Crystal & Symmetry & Method & Remark & Result \\
\hline
quadruple perovskite V4Cu3NaO12 & - & r2SCAN meta-GGA & - & mean spins by Hirshfeld partitioning (V) 0.60 μB \\
V2Rh3Pt4 & C2/m & r2SCAN meta-GGA & - & mean spins by Hirshfeld partitioning (V) 0.77 μB \\
Ti3Mn2Fe & P4/mmm & r2SCAN meta-GGA & - & mean spins by Hirshfeld partitioning (Mn) 1.81 μB; mean spins by Hirshfeld partitioning (Fe) 1.27 μB \\
AuMnTi2 & P4/mmm & r2SCAN meta-GGA & With all its spins parallel, the crystal lies 8.9 meV per spin above this order in r2SCAN, which is far less than in the model. So its spins don't follow the model, and none of these values can be relied on & mean spins by Hirshfeld partitioning (Mn) 3.15 μB \\
AuCo2V2 & P4/mbm & r2SCAN meta-GGA & - & mean spins by Hirshfeld partitioning (Co) 0.90 μB \\
CuRh6Cr & P4/mmm & r2SCAN meta-GGA & With all its spins parallel, the crystal lies 1.7 meV per spin above this order in r2SCAN, which is far more than in the model. So its spins don't follow the model, and none of these values can be relied on & mean spins by Hirshfeld partitioning (Cr) 2.43 μB \\
Pb3FeLa5 & P63/mcm & r2SCAN meta-GGA & - & mean spins by Hirshfeld partitioning (Fe) 2.30 μB \\
Cu2CoZr3 & Cmmm & r2SCAN meta-GGA & - & mean spins by Hirshfeld partitioning (Co) 1.43 μB \\